DFT results

formula; symmetry; system; experiment; method; remark; result
YMoN3; Cmcm; -; -; DFT (LDA); doubtful: it includes the strain energy of another functional's geometry; formation energy -1.23 eV per atom
kesterite-type CZTS; -; P substitutional on Zn, 1-in-4 replacement; -; r2SCAN+rVV10; -; substitution energy 3.75 eV
Au8Cu4Bi; C2/m; neutral Au monovacancy (site 1 of 4), calculated in a cell of 26 atoms; -; SG4; -; density of states within about 0.4 eV of the Fermi level 0.355 states/eV per atom
TiNb2Mn3; P4/mmm; -; -; PET-OMat-S (machine-learned potential); without LO-TO splitting; highest zone-center phonon 315 cm⁻¹
ZrNiGe(100); Pnma; 9.8 Å thin film; -; GAM; -; work function 4.24 eV
Ir3RhSi4; Pm; -; -; DFT-PBEsol; -; density of states within about 0.4 eV of the Fermi level 0.357 states/eV per atom
La5PtZn4(110); P4/mmm; 5.2 Å thin film; -; DFT-PBEsol; -; density of states within about 0.2 eV of the Fermi level 1.373 states/eV per atom
ZnBi2O4(010); C2/m; 5.1 Å thin film; -; DFT-PBEsol; -; electron affinity 3.28 eV
MoRh2; Cmcm; -; -; DFT (r2SCAN); -; "lattice constant a 2.742 Å; lattice constant b 14.21 Å; lattice constant c 4.364 Å"
Lu2Si2O7; C2/m; Li substituting for Si, 1 in 6; -; AM05; doubtful: it includes the strain energy of another functional's geometry; substitution energy 10.39 eV
strontium dialuminate; C2/c; Lu substitutional on Sr, 1-in-4 replacement; SrAl4O7 (C2/c): optical gap 5.11 eV (powder, doped with 15% Dy3+, combustion synthesis, UV absorption); DFT (r2SCAN); -; "theoretical widest gap near the Fermi level 4.354 eV; theoretical gap between filled and empty levels 0.000 eV"
Sr2PtNiO6; R-3; -; -; DFT-PBEsol; -; formation energy -1.59 eV per atom
AgCu2PS4; Pmn21; Co substitutional on P, 1-in-4 replacement; -; DFT-PBEsol; -; "theoretical widest gap near the Fermi level 0.507 eV; theoretical gap between filled and empty levels 0.178 eV"
SnPb7S2Se4Te2; I4/mmm; -; -; hybrid DFT (HSE06); doubtful: it includes the strain energy of another functional's geometry; formation energy -0.50 eV per atom
In2Ga2SnO8; P-1; -; -; evGW0@r2SCAN; -; "theoretical widest gap near the Fermi level 3.394 eV; theoretical gap between filled and empty levels 3.394 eV"
Ba4In2O; P21/m; S substitutional on O, 1-in-4 replacement; -; N12; doubtful: it includes the strain energy of another functional's geometry; substitution energy 2.28 eV